DFT results

| Formula | Theory | Remark | Result |
|---|---|---|---|
| gaseous MoBr3 | ωB97M-V//PBE0-D3(BJ) | - | energy of the broken-symmetry doublet relative to the quartet 63.8 kJ mol⁻¹ |
| gaseous IrF2 | PBE0-D3(BJ) | - | energy of the broken-symmetry doublet relative to the quartet 32.8 kJ mol⁻¹ |
| gaseous NbF2 | ωB97M(2)//PBE0-D3(BJ) | - | energy of the broken-symmetry doublet relative to the quartet 64.6 kJ mol⁻¹ |
| gaseous ZrBr | ωB97M-V//PBE0-D3(BJ) | spin-orbit coupling is treated only roughly; a ground state's spin is unsure | energy of the broken-symmetry doublet relative to the quartet 5.9 kJ mol⁻¹ |
| gaseous RuHI2 | ωB97M(2)//PBE0-D3(BJ) | - | energy of the broken-symmetry doublet relative to the quartet 52.6 kJ mol⁻¹ |
| gaseous CoCl2(NHMe2) | r2SCAN-D4//PBE0-D3(BJ) | - | energy of the broken-symmetry doublet relative to the quartet 47.2 kJ mol⁻¹ |
| gaseous CoCl2(NMe3) | ωB97M-V//PBE0-D3(BJ) | - | energy of the broken-symmetry doublet relative to the quartet 81.9 kJ mol⁻¹ |
| gaseous VBr2 | r2SCAN-D4//PBE0-D3(BJ) | - | energy of the broken-symmetry doublet relative to the quartet 78.8 kJ mol⁻¹ |
| gaseous ZrI | PBE0-D3(BJ) | spin-orbit coupling is treated only roughly | energy of the broken-symmetry doublet relative to the quartet 26.2 kJ mol⁻¹ |
| gaseous CoCl2(C2H4) | PBE0-D3(BJ) | - | energy of the broken-symmetry doublet relative to the quartet 69.3 kJ mol⁻¹ |
| gaseous CrF3 | r2SCAN-D4//PBE0-D3(BJ) | - | energy of the broken-symmetry doublet relative to the quartet 51.7 kJ mol⁻¹ |
| gaseous WOBr | ωB97M-V//PBE0-D3(BJ) | - | energy of the broken-symmetry doublet relative to the quartet 46.5 kJ/mol |
| gaseous TaH2 | PBE0-D3(BJ) | - | energy of the broken-symmetry doublet relative to the quartet 28.7 kJ mol⁻¹ |
| gaseous IrI2 | ωB97M(2)//PBE0-D3(BJ) | spin-orbit coupling is treated only roughly | energy of the broken-symmetry doublet relative to the quartet 50.5 kJ mol⁻¹ |
| gaseous RuHF4 | ωB97M-V//PBE0-D3(BJ) | - | energy of the broken-symmetry doublet relative to the quartet 50.2 kJ mol⁻¹ |
| gaseous TiI | PBE0-D3(BJ) | - | energy of the broken-symmetry doublet relative to the quartet 56.0 kJ mol⁻¹ |
| gaseous VCl2 | PBE0-D3(BJ) | - | energy of the broken-symmetry doublet relative to the quartet 79.0 kJ mol⁻¹ |
| gaseous Ti(OH) | PBE0-D3(BJ) | a ground state's spin is unsure | energy of the broken-symmetry doublet relative to the quartet 31.0 kJ mol⁻¹ |
| gaseous CoCl2(CO) | ωB97M-V//PBE0-D3(BJ) | a ground state's spin is unsure | energy of the broken-symmetry doublet relative to the quartet 52.8 kJ mol⁻¹ |
| gaseous RuBr | PBE0-D3(BJ) | spin-orbit coupling is treated only roughly | energy of the broken-symmetry doublet relative to the quartet 65.2 kJ mol⁻¹ |
| gaseous WF3 | ωB97M-V//PBE0-D3(BJ) | - | energy of the broken-symmetry doublet relative to the quartet 16.1 kJ mol⁻¹ |
| gaseous RuHBr2 | PBE0-D3(BJ) | - | energy of the broken-symmetry doublet relative to the quartet 55.7 kJ mol⁻¹ |
| gaseous IrF6 | ωB97M-V//PBE0-D3(BJ) | - | energy of the broken-symmetry doublet relative to the quartet 51.6 kJ mol⁻¹ |
| gaseous NbI2 | ωB97M-V//PBE0-D3(BJ) | - | energy of the broken-symmetry doublet relative to the quartet 48.2 kJ mol⁻¹ |